Calculated properties

[r2SCAN meta-GGA] melt-quenched amorphous O-In-Ga-Zn (14.3 at.% In, 14.3 at.% Ga and 14.3 at.% Zn, balance O), Zn on the Ga site, mean over sites, Fermi level at the valence band's top, against hcp Zn and α-Ga (remark: the same calculation in HSE06 failed its lab check; a learned potential made the glass): formation energy E^f[X^q] at q = 0 = 2.84 eV, formation energy E^f[X^q] at q = -1 = 3.10 eV
[r2SCAN meta-GGA] a-O66.67Ti33.33, Va(Ti) center, mean over sites, Fermi level at the valence band's top, against ω-Ti (remark: the same calculation in HSE06 failed its lab check; a learned potential made the glass): formation energy E^f[X^q] at q = -2 = 13.89 eV, formation energy E^f[X^q] at q = -3 = 15.66 eV, formation energy E^f[X^q] at q = -4 = 16.42 eV